Formula & Space group & Theory & Result \\
\hline
BaAlSn3 & I4mm, tetragonal & r2SCAN meta-GGA & ħω_p 5.53 eV; root-mean-square Fermi velocity 10.1 ×10⁵ m/s; bulk resistivity × electron mean free path 17.7 ×10⁻¹⁶ Ω m²; minimum plasma frequency 1.55 eV; maximum plasma energy ħω_p 6.69 eV; ρλ product along the best axis 12.3 ×10⁻¹⁶ Ω m² \\
Rb3Sc(OH)6 & R-3c, rhombohedral & r2SCAN meta-GGA & occupation n_1s per H atom 0.3; occupied H 1s band center relative to the valence band maximum -4.47 eV \\
C20H16F8I4O4 & P-1, triclinic & r²SCAN+rVV10 & occupation n_2p per C atom 2.5; occupied C 2p band center relative to the valence band maximum -5.57 eV; occupation n_1s per H atom 0.7; occupied H 1s band center relative to the valence band maximum -5.27 eV; occupation n_2p per O atom 4.5; occupied O 2p band center relative to the valence band maximum -3.72 eV \\
Tl2NiFeF6 & I4/mmm, tetragonal & r²SCAN+U & d_NN(Fe–F) 2.02 Å; d_NN(Ni–F) 2.03 Å; d_NN(Tl–F) 2.91 Å \\
Au2GaAlSe4 & I-4 & r²SCAN+rVV10 & occupation n_5d per Au atom 9.7; occupied Au 5d band center relative to the valence band maximum -3.28 eV; occupation n_4s per Ga atom 1.1; occupied Ga 4s band center relative to the valence band maximum -7.94 eV; occupation n_4p per Ga atom 1.7; occupation n_3p per Al atom 1.7 \\
CaPdF5 & C2/c, monoclinic & r2SCAN meta-GGA & VB1–VB2 splitting in the spin channel of the VBM 0.95 eV \\
Li3Ni5OF11 & P1, triclinic & HSE06 hybrid DFT & theoretical minimum vertical gap between the valence and conduction bands 4.53 eV \\
Mn4Pd5In & Pmmm & r2SCAN meta-GGA & atomic volume 15 Å³ per atom \\
La2CoZnIn & P4/mmm, tetragonal & r2SCAN meta-GGA & 5d-projected local density of states at the Fermi level per eV per lanthanum atom 0.50; 4f-projected local density of states at the Fermi level per eV per lanthanum atom 0.092; 3d-projected local density of states at the Fermi level per eV per cobalt atom 0.50; 3d-projected local density of states at the Fermi level per eV per zinc atom 0.009; 5s-projected local density of states at the Fermi level per eV per indium atom 0.024; 5p-projected local density of states at the Fermi level per eV per indium atom 1.21 \\
Ag2Au6In & C2/m, monoclinic & r2SCAN meta-GGA & silver electric field gradient (V_zz) -1.65 ×10²¹ V/m²; asymmetry parameter of the electric field gradient at Ag 0.02; indium electric field gradient (V_zz) -2.56 ×10²¹ V/m²; asymmetry parameter of the electric field gradient at In 0.35; In quadrupolar coupling magnitude 47.9 MHz; highest NQR transition frequency for In 7.90 MHz \\
CsCaPmCl6 & P-31c & r²SCAN+rVV10 & electron density-of-states effective mass 17 m0; conduction-band effective DOS at 300 K 1.8e+21 cm⁻³; energy difference between the first and second conduction bands 0.00 eV; m_h 6.2 m0; hole density-of-states effective mass 9.5 m0; effective density of states at the valence band edge at 300 K 7.4e+20 cm⁻³ \\
HoNiGe2 & Cmcm, orthorhombic & r2SCAN meta-GGA & E_form -0.7 eV per atom \\
TiVInC & P-3m1, trigonal & r2SCAN meta-GGA & density of states at the Fermi level 0.50 per eV per atom \\
Hf5NbC5 & C2/m, monoclinic & r2SCAN meta-GGA & unscreened free-carrier plasma energy ħω_p 3.70 eV; minimum Drude plasma frequency over polarization directions 3.50 eV; energy of the lowest-lying plasmon 21.59 eV; total solar absorptance of an opaque surface 50 %; VLT (10 nm film) 29 %; width of the hyperbolic region 0.00 eV \\
Ti4Ga3 & P6/mmm & r2SCAN meta-GGA & mean Bader atomic volume of titanium 13.6 Å^3; mean Bader atomic volume of gallium 18.2 Å^3 \\
MgNiZn3 & P1, triclinic & r2SCAN meta-GGA & E_form -0.2 eV per atom \\
Sc6P2N & P2_1/c, monoclinic & r2SCAN meta-GGA & E_form -1.3 eV per atom \\
RbKTiO3 & P2_1/m, monoclinic & r2SCAN meta-GGA & mean Bader atomic volume of rubidium 24.1 Å^3; mean Bader atomic volume of potassium 18.8 Å^3; mean Bader atomic volume of titanium 7.7 Å^3; mean Bader atomic volume of oxygen 16.4 Å^3 \\
Ca2BiH & P4/nmm, tetragonal & r2SCAN meta-GGA & E(VB) − E(VB−1) 0.27 eV \\
Hf4GePN2 & P-6m2, hexagonal & r2SCAN meta-GGA & E_form -1.4 eV per atom \\
ScV5Ru6 & Cmmm & r2SCAN meta-GGA & E_form -0.4 eV per atom \\
YbCoGe2 & Cmcm, orthorhombic & r2SCAN meta-GGA & interband contribution to ε_2 at 0.5 eV 70; interband contribution to ε_2 at 0.75 eV 39; interband contribution to ε_2 at 1 eV 27; interband contribution to ε_2 at 1.25 eV 21; interband contribution to ε_2 at 1.5 eV 16; interband contribution to ε_2 at 2 eV 11 \\
RbHgPdBr5 & C2/c, monoclinic & r²SCAN+rVV10 & mean Bader charge on rubidium atoms 0.86 e; mean Bader charge on mercury atoms 0.66 e; mean Bader charge on palladium atoms 0.52 e; mean Bader charge on bromine atoms -0.41 e \\
Cs3CrO4 & C2 & r²SCAN+U & paramagnetic Curie–Weiss temperature 2.1 K \\
Y3InO & I4/mmm, tetragonal & r2SCAN meta-GGA & CIELAB lightness 75; color coordinate a* 4; b* (CIELAB color) 9; CIELAB chroma 10 \\
YPd2Ga2 & I4/mmm, tetragonal & r2SCAN meta-GGA & unscreened free-carrier plasma energy ħω_p 6.36 eV; minimum Drude plasma frequency over polarization directions 4.42 eV; energy of the lowest-lying plasmon 12.72 eV; plasmonic quality factor −ε_1/ε_2 at 633 nm 1.2; total solar absorptance of an opaque surface 29 %; VLT (10 nm film) 43 % \\
Ba2SrZn3F12 & R-3m, rhombohedral & r2SCAN meta-GGA & E(VB) − E(VB−1) 0.19 eV \\
La2GeTe & Pmmn, orthorhombic & r²SCAN+rVV10 & interband contribution to ε_2 at 3 eV 8.7; interband contribution to ε_2 at 5 eV 8.6 \\
wurtz-stannite AgCd2GaSe4 & - & r²SCAN+rVV10 & C44 12.8 GPa; C55 13.4 GPa; C66 14.4 GPa \\
YPd8Zn2 & C2/m & r2SCAN meta-GGA & 4d-projected local density of states at the Fermi level per eV per yttrium atom 0.22; 4d-projected local density of states at the Fermi level per eV per palladium atom 0.22; 3d-projected local density of states at the Fermi level per eV per zinc atom 0.005 \\
MnAl2I6Br2 & C2/m & r²SCAN+U+rVV10 & occupation n_3d per Mn atom 5.3; occupied Mn 3d band center relative to the valence band maximum -3.84 eV; occupation n_3p per Al atom 1.7; occupation n_5p per I atom 5.3; occupied I 5p band center relative to the valence band maximum -1.76 eV; occupation n_4p per Br atom 5.4 \\
Cu2InTe2S & Cc, monoclinic & r²SCAN+rVV10 & mean Bader atomic volume of copper 15.4 Å^3; mean Bader atomic volume of indium 22.1 Å^3; mean Bader atomic volume of tellurium 35.3 Å^3; mean Bader atomic volume of sulfur 24.9 Å^3 \\